V2Ru3Ge2 (space group R3m) / HISS / theoretical smallest direct gap: 1.680 eV
CsZnInP2 (space group C2/m, No. 12), (010) facet, film thickness 8.3 Å / DFT-HSE06 / theoretical smallest direct gap: 1.316 eV
GeSi5 (space group P2/c, No. 13), (010) facet, 10.9-Å-thick slab passivated with hydrogen / DFT-HSE06 / theoretical smallest direct gap: 1.782 eV
Ga4AlSb5 (space group I-4), (100) surface, 4.8 Å film / DFT-HSE06 / theoretical smallest direct gap: 0.428 eV [experimental value: Al0.2Ga0.8Sb (alloy, F-43m): band gap = 0.94 eV (300 K, cast ingot, p-type 8.6e17 to 2.8e18 cm-3, optical)]
ZnBi2F12 (space group P-1, No. 2) / HISS+SOC / theoretical smallest direct gap: 5.219 eV
ordered In0.75Al0.25Sb (space group P3m1, No. 156), (11-20) facet, film thickness 11.3 Å / HSE03 / theoretical smallest direct gap: 1.347 eV
InGa2P2Sb (space group Cm) / DFT-PBEsol / theoretical smallest direct gap: 0.393 eV
ordered Sr0.5Ca0.5O (space group P4/mmm, No. 123) / r2SCAN+D3(BJ)-ATM / theoretical smallest direct gap: 3.852 eV
Cs3ClBr2 (space group P-3m1, No. 164) / DFT-r2SCAN / theoretical smallest direct gap: 4.997 eV
KRhSe2 (space group R3m, No. 160), (11-20) facet, film thickness 9.6 Å / DFT-HSE06 / theoretical smallest direct gap: 1.017 eV
ordered MoSSe0.5Te0.5 (space group Cm, No. 8) / HSE06+D3 / theoretical smallest direct gap: 1.761 eV
TiSiC2 (space group P3m1, No. 156), (11-20) facet, film thickness 9.7 Å / DFT-HSE06 / theoretical smallest direct gap: 1.748 eV